With HSE12s, we obtain for the InHf2C (11-20) surface (R3m, No. 160) (film thickness 6.6 Å) a WF of 3.50 eV.
Calculations on the Cu2NiCo (11-20) surface (P3m1, No. 156) (film thickness 5.0 Å) with DFT (PBEsol) yield a WF of 4.54 eV.
With rev-vdW-DF2, we obtain for the (001) surface of VMo2 (I4/mmm) (13.8 Å film) a WF of 4.29 eV.
With MGGAC, we obtain for the PtPdCaGe2 (100) surface (I-4m2, No. 119) (film thickness 4.3 Å) a WF of 4.06 eV.
Calculations on the (010) surface of Bi2InSbTe6 (Imm2) (6.3 Å film) with DFT (PBEsol) yield a WF of 4.22 eV.
With r2SCAN+SOC, we obtain for the Al3In2RhY3 (10-10) surface (P-62m, No. 189) (film thickness 12.3 Å) a WF of 3.51 eV.
Calculations on a film with its surfaces parallel to the (10-10) planes of Sn2Al3PtCa3 (roughly 12 angstroms thick, using the ordered phase's crystallographic axes, outermost calcium atoms replaced by magnesium) with DFT (r2SCAN) yield a WF of 4.26 eV.
Calculations on the Ni4PdFe (110) surface (C2/m, No. 12) (film thickness 6.4 Å) with PBEsol+SOC yield a WF of 4.87 eV.
Calculations on the NiCo4 (110) surface (I4/m, No. 87) (film thickness 7.7 Å) with DFT (r2SCAN) yield a WF of 4.33 eV.
With GAM, we obtain for the GaIrTiMg (110) surface (F-43m, No. 216) (film thickness 19.7 Å) a WF of 3.84 eV.
Calculations on the Bi3Au3Ba (0001) surface (P63/m, No. 176) (film thickness 9.6 Å) with WC yield a WF of 3.80 eV.
Calculations on the orthorhombic YbLaO3 (100) surface (Pnma, No. 62) (film thickness 12.0 Å) with DFT (r2SCAN) yield a WF of 4.74 eV.
Calculations on a film with its surfaces parallel to the (001) planes of MoNb2Ti4 (film thickness ca. 12 Å, Miller–Bravais indices {11-20} in the hexagonal parent, Ta substitution at the outermost Nb positions) with DFT (PBEsol) yield a WF of 4.09 eV.
With DFT (PBEsol), we obtain for the Rh2V3Ta3 (10-10) surface (R32, No. 155) (film thickness 6.0 Å) a WF of 4.19 eV.
With hybrid DFT (HSE06), we obtain for the Ir3Mg2Sb (10-10) surface (P-3m1, No. 164) (film thickness 11.5 Å) a WF of 4.19 eV.
In experiments on Fe (Im-3m), the work function is 4.5 eV (approximate value). Calculations on the Fe (11-20) surface (P6/mmm, No. 191) (film thickness 9.5 Å) with DFT (r2SCAN) (remark: doubtful) yield a WF of 4.92 eV.
Calculations on the (110) surface of Zr2InAl (Pmmm) (7.5 Å film) with AM05 yield a WF of 3.76 eV.
With hybrid DFT (HSE06), we obtain for the O3-TiNaS2 (11-20) surface (R-3m, No. 166) (film thickness 10.4 Å) a WF of 3.69 eV.
Calculations on the (100) surface of Sr2Pd4P3 (I-4m2) (8.4 Å film) with hybrid DFT (HSE06) yield a WF of 3.68 eV.
Calculations on the Zn2RhIr2Y3Mg (010) surface (Amm2, No. 38) (film thickness 12.3 Å) with DFT (PBEsol) yield a WF of 3.06 eV.
Calculations on the SnAg2 (100) surface (I4/mmm, No. 139) (film thickness 9.1 Å) with r2SCAN+SOC yield a WF of 4.14 eV.
With r2SCAN+SOC, we obtain for the (110) surface of Ti3W2Zn (P4/mmm) (9.0 Å film) a WF of 4.72 eV.
Calculations on the (001) surface of CoRuP2 (P21/m) (17.3 Å film) with DFT (PBEsol) yield a WF of 5.20 eV.
Calculations on the CrSc2C2 (001) surface (C2/m, No. 12) (film thickness 22.0 Å) with hybrid DFT (HSE06) yield a WF of 3.19 eV.
Calculations on the (10-10) surface of Nb4V2C3 (P31m) (13.7 Å film) with HISS yield a WF of 3.28 eV.
With r2SCAN+SOC, we obtain for As-site Sb (Sb_As) (site 1 of 2) in a sheet of As3Se4 (1 of 12 replaced) a WF of 4.53 eV.
Calculations on a two-dimensional (2D) nanosheet of AlNi5Se2 with SCAN+rVV10 yield a WF of 4.94 eV.
With HISS, we obtain for the IrScY (010) surface (Pnma, No. 62) (film thickness 12.7 Å) a WF of 3.24 eV.
With DFT (r2SCAN), we obtain for the Al3Ga4Ag (010) surface (C2/m, No. 12) (film thickness 5.8 Å) (remark: doubtful: the cells may differ in a second way, such as a distortion that only some of them made, so their differences needn't come from the stated change) a WF of 4.33 eV.
Calculations on the GaAuCa2 (110) surface (P4/mmm, No. 123) (film thickness 5.0 Å) with hybrid DFT (HSE06) yield a WF of 2.93 eV.
With rev-vdW-DF2, we obtain for the (100) surface of BaScAu (P4/nmm) (7.2 Å film) a WF of 2.74 eV.
Calculations on a (100) film of TaRuRhGe (about 8 Å thick, with Ir for the outermost Rh) with vdW-DF-C09 yield a WF of 4.55 eV.